Simulation summary

Compound	Space group	Theory	Result	measured
Cd₂ScBiO₆	R3	LDA	hole mass (harmonic mean over directions) 2.406 m_e	-
Ag₂PbSiS₂Se₂	Fmm2	r2SCAN	hole mass (harmonic mean over directions) 0.615 m_e	-
MgHg₂Te₃	Cmc2₁	PBEsol	hole mass (harmonic mean over directions) 0.109 m_e; shear modulus (Hill average) 12.46 GPa; Young's modulus (Hill average) 33.82 GPa; Poisson's ratio (Hill average) 0.357; longitudinal speed of sound in a polycrystal 2.920 km/s	-
BaH2CdO2Cl2	P3m1	PBEsol	hole mass (harmonic mean over directions) 2.520 m_e; shear modulus (Hill average) 7.34 GPa; Young's modulus (Hill average) 20.80 GPa; elastic constant C11 54.41 GPa; elastic constant C12 44.15 GPa	-
AuAsS₂	P1̄	r2SCAN	hole mass (harmonic mean over directions) 0.480 m_e; shear modulus (Hill average) 10.16 GPa; Young's modulus (Hill average) 26.81 GPa; highest zone-centre vibration of the computed cell 421.8 cm⁻¹; Poisson's ratio (Hill average) 0.320; longitudinal speed of sound in a polycrystal 2.628 km/s	-
calcium zirconium oxide	R3c	PBEsol	hole mass (harmonic mean over directions) 2.030 m_e; shear modulus (Hill average) 75.44 GPa; Young's modulus (Hill average) 194.5 GPa; elastic constant C11 285.6 GPa; elastic constant C12 126.7 GPa	CaZrO3 (Pnma): Young's modulus 180 GPa (ceramic)
ordered CsMgAs₀.₅Sb₀.₅	P4mm	r2SCAN	hole mass (harmonic mean over directions) 0.612 m_e	-
Y₂LuAlS₆	R3	r2SCAN	hole mass (harmonic mean over directions) 0.577 m_e	-